Computed values

Crystal  Symmetry  Theory  Result
ordered Ba0.8Sr0.2O  I4/m  r²SCANh  high-frequency dielectric constant 3.67; lowest optical phonon frequency at Γ 77 cm⁻¹; top of the phonon spectrum at Γ with the LO–TO correction applied 428 cm⁻¹
ordered CdSn0.5Si0.5P2  I-4  r²SCANh  high-frequency dielectric constant 9.38; lowest optical phonon frequency at Γ 66 cm⁻¹; top of the phonon spectrum at Γ with the LO–TO correction applied 482 cm⁻¹
Fe1 Mg3 O8 Si2  Pmc2_1  HSE06, on the structure from r²SCAN+U  high-frequency dielectric constant 2.86
high-temperature tetragonal NbO(PO4)  -  hybrid DFT (HSE06)  high-frequency dielectric constant 3.48; lowest optical phonon frequency at Γ 52 cm⁻¹; top of the phonon spectrum at Γ with the LO–TO correction applied 1252 cm⁻¹